Computed values

Ag<sub>2</sub>Cr<sub>2</sub>SnS<sub>6</sub> (space group C2) | r2SCAN | density 4.277 g/cm³ | mean distance to the nearest neighbour 2.382 Å | lattice constant a 6.206 Å | lattice constant b 10.79 Å | lattice constant c 14.74 Å | β of the conventional cell 97.00 °
Cs<sub>2</sub>SnBrCl<sub>3</sub>I<sub>2</sub> (space group Fmm2) | PBEsol | volume 36 Å³ per atom
CoNiAgSb4 (space group C2/m), +1% biaxial strain in the (010) plane, other dimensions held | r2SCAN | mean distance to the nearest neighbour 2.654 Å | shortest distance from Co to its first shell of neighbours 2.584 Å | longest distance from Co to its first shell of neighbours 2.859 Å
RuNiCo<sub>4</sub> (space group C2/m) | SevenNet-l3i5 (machine-learned potential) | formation energy 0.3 eV per atom
V<sub>2</sub>InO<sub>6</sub> (space group C2/m), +1.5% (001) biaxial strain | PET-OMat-S (machine-learned potential) | volume 12 Å³ per atom
Fe6PtNi2 (space group P-3m1) | PET-OMat-S (machine-learned potential) | volume 12 Å³ per atom
TiTaNiGa5 (space group P4/mmm) | WC | magnetic moment 0.1 μB per atom
OCl<sub>2</sub> (space group I4<sub>1</sub>/amd), at p = 0.5 GPa | HSE06+BSE | binding energy of the lowest direct exciton 1.530 eV
La<sub>4</sub>MoSbSe<sub>2</sub> (space group P2/m) | LDA | magnetic moment 0.0 μB per atom
ordered HfPtZn<sub>0.75</sub>Cd<sub>0.25</sub> (space group P-1) | AM05 | density of states within about 0.4 eV of the Fermi level 0.415 states/eV per atom
PbGe<sub>2</sub>Si<sub>5</sub> (space group Pmm2), uniaxial [001] strain of -1.2% | MS2 | calculated band gap 0.3 eV
TaP (space group I4<sub>1</sub>md), +1.5% (100) biaxial strain | vdW-DF-cx | energy relative to the unstrained cell 6.887 meV/atom | mean in-plane stress, positive in tension 4.736 GPa